Hf1 S6 Sn1 Ta1 (space group P3m1), pressurized to 4 GPa by MS2 -> density of states N(E) averaged over approximately E$_F$ ± 0.2 eV 0.240 states/eV per atom
Ge2 Hf2 Ni1 Pt1 (space group P-4m2) by PBE -> volume per atom 18.2 Å³/atom
Mg1 Mn5 S3 Se3 (space group P3m1) by revPBE (remark: doubtful) -> conduction-band effective mass 2.99 mₑ
ordered W$_{0.5}$Mo$_{0.5}$O$_3$ (space group Fm-3m), +1.2% biaxial strain parallel to (001) by PET-OMAD-S (machine-learned potential) -> strain energy 7.303 meV/atom, average in-plane normal stress (+ tensile, − compressive) 6.893 GPa